{"compound": "4H-SiC", "system": "selenium replacing carbon (Se(C)), 4H polytype, charge +1, spin 1/2, on the hexagonal site of C, about Cs symmetry, nucleus: Se with 4 Si at 2.24 to 2.35 Å, part of the defect, 2.35 Å from the atom with the most spin", "method": "hybrid DFT (HSE06)", "Voronoi spin population of the atom [electrons]": 0.022, "s contribution to the site's PAW-sphere spin magnetisation [electrons]": 0.008, "integrated p spin density inside the atomic PAW sphere [electrons]": 0.005, "integrated d spin density inside the atomic PAW sphere [electrons]": 0.002}
{"compound": "zinc-blende GaP", "system": "copper replacing gallium (Cu(Ga)), charge 0, spin 1, about C3v symmetry, nucleus: Ga with 4 P at 2.34 to 2.37 Å, 3.8 Å from the atom with the most spin, mean of 3 alike", "method": "hybrid DFT (HSE06)", "remark": "sensitive to the k-mesh; rough, as it's sensitive to the k-mesh; the isotropic part lacks core polarization", "Fermi contact term for ⁶⁹Ga [MHz]": 2.99, "axial hyperfine coupling constant b of ⁶⁹Ga (with A∥ = a + 2b) [MHz]": 2.63}
{"compound": "amorphous In-Ga oxide (In:Ga = 1:1)", "system": "O atom (bonded to 1 In and 2 Ga at 1.82 to 2.11 Å), defect-free, quenched sample 6", "method": "r2SCAN with semicore states", "remark": "such values missed their lab check; a learned potential made the glass", "NQCC C_Q for ¹⁷O [MHz]": 4.59}
{"compound": "amorphous indium gallium zinc oxide with an atomic ratio of In:Ga:Zn = 2:1:2", "system": "O atom (bonded to 2 In and 2 Zn; 3.82 Å from the defect) at an O vacancy (charge +2; the missing O was bonded to 2 In, 1 Ga and 1 Zn; nearest metals Ga at 1.6 Å, Zn at 1.9 Å, In at 2.5 Å, In at 2.7 Å and In at 3.3 Å)", "method": "HSE06 on r2SCAN geometries", "remark": "such values missed their lab check; a learned potential made the glass; includes a lasting rearrangement of the glass", "NQCC C_Q for ¹⁷O [MHz]": -3.65}
{"compound": "cleavage of the Si–Br bond in the Si(SiH3)3–Br cluster model of halogen-etched silicon by HF2⁻ in aqueous solution", "system": "2 extra explicit H2O, [etchant] = 1 M, associative pathway", "method": "LC-ωPBE-D3(BJ)/SMD//B3LYP-D4", "remark": "this method missed its lab check; rough, as its top isn't a saddle", "ΔG‡ at 25 °C (maximum rise in G from the reactants or any prior minimum) [kJ/mol]": 32.8, "lg(k/s⁻¹) per bond from Eyring theory at 25 °C and c(etchant) = 1 mol/L": 7.0}
{"compound": "YF3(010)", "system": "reaction Y* + CO(g) → Y(CO)* at a top Y atom (originally bonded to 8 F), 1.66 nm² cell", "method": "RPBE//r2SCAN+rVV10", "remark": "not checked against measurements", "reaction energy of ligand uptake [eV]": -0.03}
{"compound": "bond-breaking step HCHO* → HCO* + H* on chlorine-precovered molybdenum (110), 8.9 Cl nm⁻²", "system": "supercell area of 1.12 nm²", "method": "r2SCAN+rVV10//rev-vdW-DF2", "remark": "the same calculation in rev-vdW-DF2 missed its lab check on clean surfaces' barriers; the layer rearranges into a higher form than its reference, and a lower one may exist; any barrier to entering the layer is left out", "apparent activation barrier, referenced to the gas-phase reactant [eV]": -0.35}
{"compound": "amorphous gallium zinc oxide with an atomic Ga:Zn ratio of 5:1", "system": "Ga atom (bonded to 5 O at 1.85 to 2.07 Å) (the lower in coupling of 2 such), defect-free quenched configuration #6", "method": "LAK on r2SCAN geometries", "remark": "such values missed their lab check; a learned potential made the glass", "⁷¹Ga quadrupole coupling C_Q (eQV_zz/h) [MHz]": -19.4}
{"compound": "hydroxyl-covered (0001) facet of hexagonal-phase La2O3 (10.0 OH/nm²)", "system": "band of the Mo-O stretch of O bonded to three La and Mo (mixed with the symmetric La-O stretch of O bonded to three La and Mo; one mode per cell) at the reacting site after the step O-H* + MoO2Cl2 → O-MoO2Cl* + HCl, 1.2 nm² surface cell", "method": "rev-vdW-DF2", "remark": "not checked against measurements; one of several forms of this termination; the product may have lower forms", "infrared band strength per cell for out-of-plane polarisation [km/mol]": 78}
{"compound": "alpha-alumina", "system": "Bi-for-Al substitution, charge -1, spin 1/2, about C3 symmetry, nucleus: Al with 6 O at 1.80 to 1.99 Å, 3.92 Å from the atom with the most spin, mean of 3 alike", "method": "PBEsol on HSE06 geometries", "remark": "the isotropic part lacks core polarization", "²⁷Al Fermi contact coupling A_iso [MHz]": 4.82, "b(²⁷Al) = (A∥ − A_iso)/2 [MHz]": 0.55}
{"compound": "MgO", "space_group": "Fm-3m", "system": "N on O's site next to Na on Mg's site, in its lowest form at each charge", "method": "hybrid DFT (HSE06)", "remark": "not checked against measurements", "(0/1-) CTL above the VBM [eV]": 1.61, "∂(ε(0/-1) − E_VBM)/∂P [meV/GPa]": 2, "shift per unit pressure of the (0/-1) trap depth measured from the conduction band edge, EC − ET [meV/GPa]": 63}
{"compound": "fluorinated monoclinic-ZrO2(001) slab with 7.5 bridging F atoms/nm²", "system": "recoil ejection of Zr from the surface, kick along the outward normal to the Zr atom, which has 4 Zr-O and 2 Zr-F bonds to the surface and lies 1.14 Å below the highest atom, 1.07 nm² cell at 0 K, one trajectory after a recoil of 13.94 eV, the departing fragment being the kicked atoms with any ligands that hung on them, less any that have broken away", "method": "r2SCAN molecular dynamics", "fragment rise at 141.26 fs [Å]": 3.50, "fragment rise at 186.18 fs [Å]": 4.01, "fragment rise at 235.54 fs [Å]": 4.52}
{"compound": "regular Si-Si bond + H, near the SiO2/Si0.5Ge0.5(001) interface (Si0.5Ge0.5 strained to Si)", "system": "Si0.5Ge0.5 side of interface 1, d = 1.6 Å", "method": "HISS", "remark": "one site in one model; not checked against measurements", "binding energy Eb referenced to an isolated H atom, positive for a bound state, with the defect charge unchanged at +1 [eV]": 2.78, "energy cost of removing the bound H as a free atom with the Fermi energy at the valence band edge Ev of Si0.5Ge0.5 [eV]": 1.48, "energy released on binding a free H atom with the Fermi level in the middle of the Si0.5Ge0.5 band gap [eV]": 0.99}
{"compound": "beta-Ga2O3", "space_group": "C2/m, monoclinic", "system": "zirconium–lithium defect pair (Zr(Ga)–Li(Ga)), charge -1, on the Ga site with 6 O at 1.94 to 2.07 Å, atom: Li with 6 O at 1.95 to 2.36 Å, part of the defect", "method": "HSE06 ΔSCF on r2SCAN geometries", "remark": "such values missed their lab check, which had only other elements", "ΔEB(Li 1s) relative to Li_Ga (q = -2) [eV]": 0.58}
{"compound": "InP", "space_group": "F-43m, cubic", "system": "ordered alloy formed by replacing 1 out of every 8 P atoms with Sb, cell formula In8P7Sb, SG F-43m, charge 0, shear plane (111), shear direction [11-2], other σij = 0", "method": "DFT (r2SCAN)", "remark": "not checked against measurements; earlier instabilities weren't tested", "ideal shear strength (ISS) taken as the first peak in true stress [GPa]": 3.99, "shear strain (engineering) at peak stress [%]": 31.5, "change in ideal shear strength relative to the pure host [%]": -16.1}
{"compound": "amorphous gallium zinc oxide with an atomic Ga:Zn ratio of 1:1", "system": "O atom (neighbours Ga at 1.79 Å (which has 4 O), Zn at 1.96 Å (4 O), Zn at 1.98 Å (3 O); 2.68 Å from the defect) at an O vacancy holding one H (charge 0; as H on metal; the missing O was bonded to 1 Ga and 3 Zn; nearest metals Zn at 1.9 Å, Zn at 2.1 Å, Ga at 2.1 Å, Zn at 3.0 Å and Ga at 3.3 Å)", "method": "HSE06 on r2SCAN geometries", "remark": "not checked against measurements; a learned potential made the glass; the structure isn't a minimum in HSE06; it may ionize in a larger cell; this form is never the stable one in HSE06", "¹⁷O isotropic hfcc [MHz]": -44.2, "smallest-magnitude ¹⁷O A-tensor principal component [MHz]": -39.4, "principal ¹⁷O hyperfine coupling constant of intermediate magnitude [MHz]": -40.1, "¹⁷O HFC tensor principal value of greatest magnitude [MHz]": -53.0}
{"compound": "•Ge≡Ge3 defect near the HfO2/Ge(001) interface", "system": "0.6 Å into the Ge from interface 1, the upper (001) face of Ge against HfO2, total charge 0, reaction: Ge-H → H in one of that atom's back bonds", "method": "DFT (r2SCAN)", "remark": "one path at one site in one model; the bonds that change differ from those named; not checked against measurements", "reverse barrier [eV]": 0.12}
{"compound": "entrance complex for the Ir(PF3)4 + NH3 abstraction channel of the gas-phase IrH(PF3)4 + NH2 reaction", "system": "doublet spin state", "method": "ωB97X-D3(BJ)", "entropy with respect to the infinitely separated reactants (298 K, 1 bar) [J/(mol K)]": -97.5, "Hirshfeld charge of the first reactant fragment [e]": -0.04, "Nα − Nβ on the first reactant fragment": 0.01}
{"compound": "low quartz (SiO2)", "system": "oxygen–hafnium defect pair (O(i)–Hf(Si)), q = +2, S = 1, approximate C1 symmetry", "method": "DD-PBE0 on HSE06 geometries", "remark": "such values missed their lab check; not corrected for spin contamination", "spin-spin contribution to the zero-field splitting D [MHz]": 64685, "magnitude of the zero-field splitting parameter E (spin-spin contribution only) [MHz]": 330}
{"compound": "Cu", "space_group": "Fm-3m, cubic", "system": "Mn_Cu–S_Cu defect pair, 108-site supercell, pair separation 4.43 Å, lattice-site separation 4.37 Å, 2 common host neighbors", "method": "DFT (r2SCAN)", "atomic magnetic moment of manganese [Bohr magnetons]": 3.92, "atomic magnetic moment of sulfur [Bohr magnetons]": 0.00}
{"compound": "a Si vacancy near the interface of HfO2/SiO2 on Si0.75Ge0.25(001) strained to Si", "system": "1.6 Å into the Si0.75Ge0.25 from interface 4, the lower (001) face of Si0.75Ge0.25 against SiO2, at a site bonded to 4 Si", "method": "TASK", "remark": "one site in one model; one charge is only metastable; includes a wider rearrangement of the stack; the same calculation in HSE06 missed its lab check", "-1/-2 trap level above the Si0.75Ge0.25 valence band edge [eV]": 0.91}
{"compound": "diamond (Fd-3m) with Sb on 0.781% of the C sites (1.4×10²¹ cm⁻³)", "system": "periodic array of neutral dopants, at the undoped r2SCAN lattice, no spin-orbit coupling", "method": "TASK on r2SCAN geometries", "remark": "not checked against measurements", "energy shift on doping of the lowest component of the split conduction band minimum [eV]": -0.168, "lowest-sublevel spectral weight of the split conduction band minimum (CBM) [%]": 52, "dopant-induced shift of the second-lowest CBM sublevel [eV]": -0.037, "spectral weight of the second-lowest level formed by splitting of the conduction band edge Ec [%]": 44}
{"compound": "(110)-oriented BaTiO3/BaZrO3 perovskite superlattice", "system": "2 and 2 cation planes in turn, stress-free, space group Pma2", "method": "r2SCAN+rVV10", "remark": "not checked against measurements", "fraction of O character at the top of the valence band": 0.99, "Ti-projected weight of the conduction band edge": 0.81, "Zr-projected weight of the conduction band edge": 0.13}
{"compound": "aqueous-phase OH⁻ attack cleaving the Sn–N linkage of the Sn(OH)3-NHSn(OH)3 cluster representing an oxidized tin nitride surface", "system": "explicit solvation by 3 extra waters, 1 molar etchant, hydrolytic mechanism", "method": "LC-ωPBE-D3(BJ)/SMD//B3LYP-D4", "remark": "this method missed its lab check; the metal has fewer neighbors than in many solids, so may react far more easily than its film; the metal may hold too few waters; ωB97M-V's barriers on metals are below measured ones; forms with a further bridge, which can be much lower, were left out", "ΔG‡ at 25 °C (maximum rise in G from the reactants or any prior minimum) [kJ/mol]": 65.4, "lg(k/s⁻¹) per bond from Eyring theory at 25 °C and c(etchant) = 1 mol/L": 1.3}
{"compound": "bare (0001) face of beta-Si3N4", "system": "surface N atom (bonded to 2 Si, and to C of the adsorbate; 0.3 Å below the adsorbate-free surface's top heavy atom; one of 2 alike) beside intact adsorbed hexafluoroacetylacetone (enol), coverage 0.67 × 10¹⁴ cm⁻²", "method": "r2SCAN on r2SCAN+rVV10 geometries", "remark": "the surface is metastable, as it has a lower form; at best metastable, as a reacted form is lower", "net Bader charge of the nitrogen atom in the ground state [e]": -1.88, "Bader atomic charge q(N) in the core-hole final state, hole charge counted [e]": -1.51, "initial-state ΔBE(N 1s) range across like atoms (max − min) [eV]": 0.29}
{"compound": "splitting of surface-bound Hf(CH2)(CH3) into surface-bound Hf(CH3) and CH2 on the Si-terminated (210) face of HfSi (b shortest, a longest)", "method": "rev-vdW-DF2", "remark": "this method missed its lab check", "Ea from the adsorbed reactant [eV]": 1.20}
{"compound": "rock-salt PbSe", "space_group": "Fm-3m", "system": "interstitial P", "method": "r2SCAN+rVV10 with HSE06 band edges", "remark": "a lower state may be missing; such peaks were too low in GaN; this method missed its lab check on levels", "emission peak energy for radiative electron capture in charge state 0 [eV]": 0.25}
{"compound": "gas-phase reaction Al(C2H5)(NH2)2 + NH3 → Al(NH2)3 + C2H6", "method": "ωB97M-V//ωB97X-D3(BJ)", "Eckart-barrier tunneling enhancement factor at the highest saddle point at 100 °C": 5.2, "Eckart-barrier tunneling enhancement factor at the highest saddle point at 200 °C": 2.6, "Eckart-barrier tunneling enhancement factor at the highest saddle point at 300 °C": 1.9, "Eckart-barrier tunneling enhancement factor at the highest saddle point at 400 °C": 1.6}
{"compound": "Si2H6 adsorbed on a CoSi2(111) slab, Si-terminated and precovered with 3.4 EtCp per nm²", "system": "supercell area of 1.49 nm²", "method": "optB88-vdW//rev-vdW-DF2", "remark": "the same calculation in rev-vdW-DF2 missed its lab check on clean surfaces; the layer has a lower arrangement that the search missed", "energy of adsorption (negative = exothermic) [eV]": -0.51}
{"compound": "2H-MoS2", "system": "chlorine replacing sulfur (Cl(S)), spin-polarized, total moment 0 μB at charge state +1 and 1 μB at charge state 0", "method": "r2SCAN + one-dimensional multiphonon theory with HSE06 coupling", "remark": "from an extrapolated curve; other routes probably dominate; such values missed their lab check badly, and real capture can be far faster", "direct nonradiative multiphonon hole capture cross section at room temperature, initial charge state 0 [cm²]": 2.1e-19}
{"compound": "HfO2", "space_group": "Pca2_1, orthorhombic", "system": "tungsten replacing hafnium (W(Hf)), charge -3, spin 1/2, about C1 symmetry, nucleus: Hf with 8 O at 2.03 to 2.86 Å, 3.7 Å from the atom with the most spin", "method": "hybrid DFT (HSE06)", "remark": "hardly checked against measurements for such a metal; the electron may be partly the host's own; the isotropic part lacks core polarization", "¹⁷⁷Hf HFC principal value Aii (lowest in magnitude) [MHz]": 15.9, "¹⁷⁷Hf principal hyperfine coupling constant (middle by magnitude) [MHz]": 16.2, "hafnium-177 hyperfine interaction tensor eigenvalue farthest from zero [MHz]": 18.2}
{"compound": "Ge(111) with a single hydrogen atom chemisorbed on each first-layer germanium atom", "system": "etch step (*Ge)GeH(OH)2 → *GeH + Ge(OH)2(g) (Ge(OH)2 leaving), cell area 1.25 nm²", "method": "r2SCAN+rVV10", "remark": "not checked against measurements", "reaction energy to the adsorbed final state, before desorption [eV]": 0.65}